With a fit to the RPA's screening (on r²SCAN's bands), we obtain for tetragonal BeIn2S4 (I-42m, #121) an inverse range of the dielectric screening of 1.23 Å⁻¹.